Crystal, System, Method, Remark, Result
interstitial fluorine at the (210)[001] Σ5 symmetric tilt grain boundary of fluorite NiSi2, "preferred interstitial site, areal solute density 1/1.30 nm⁻²", DFT (r2SCAN), not checked against measurements, interstitial segregation energy with respect to bulk NiSi2 (negative if segregation is exothermic) -2.13 eV
C interstitial at the coincidence-site interface between Si-terminated NiSi2(111) and Ta-terminated WC-type TaN(0001), "most stable interstitial site, 0.88 nm² per solute atom, 7:12 coincidence of surface unit cells, 10.9° in-plane rotation, strain in TaN of -1% and -1%", DFT (r2SCAN), "not checked against measurements; an idealized interface, with no sites tried inside the TaN", interstitial segregation energy with respect to bulk NiSi2 (negative if segregation is exothermic) -2.72 eV
interstitial F at the coincidence interface of Si-terminated NiSi2(111) with Ti-terminated TiN(111), "one solute per 0.88 nm² of interface, lattice-matched at 7:12 surface cells with a 10.9° twist, mismatch strain of -2.8% and -2.8% taken up by TiN", DFT (r2SCAN), "not checked against measurements; an idealized interface, with no sites tried inside the TiN", "E_seg,min (bulk interstitial reference in NiSi2, negative = bound) -2.59 eV"